amorphous indium gallium zinc oxide with an atomic ratio of In:Ga:Zn = 2:1:2, melt-quench model no. 1, without defects / LAK ΔSCF on r2SCAN geometries (remark: such values missed their lab check; a learned potential made the glass) / change in the mean O 1s − In 3d binding energy difference relative to crystalline In<sub>2</sub>O<sub>3</sub>: 0.13 eV / change in the average O 1s − Ga 2p binding energy difference relative to crystalline β-Ga<sub>2</sub>O<sub>3</sub>: -0.27 eV / change in the mean O 1s − Zn 2p binding energy difference relative to crystalline ZnO: -0.44 eV
amorphous indium gallium zinc oxide with an atomic ratio of In:Ga:Zn = 3:1:1, pristine / HSE06 ΔSCF on r2SCAN geometries (remark: such values missed their lab check; a learned potential made the glass) / change in the mean binding-energy difference O 1s less In 3d (relative to crystalline In2O3, highest of 4 quenched samples): 0.02 eV / 1σ dispersion over 4 quenched configurations of the change in the site-averaged BE difference, O 1s minus In 3d: 0.06 eV / change in the mean binding-energy difference O 1s less Zn 2p (relative to crystalline ZnO, mean over 4 quenched samples): -0.39 eV / change in the mean binding-energy difference O 1s less Zn 2p (relative to crystalline ZnO, lowest of 4 quenched samples): -0.46 eV / change in the mean binding-energy difference O 1s less Zn 2p (relative to crystalline ZnO, highest of 4 quenched samples): -0.31 eV / 1σ dispersion over 4 quenched configurations of the change in the site-averaged BE difference, O 1s minus Zn 2p: 0.06 eV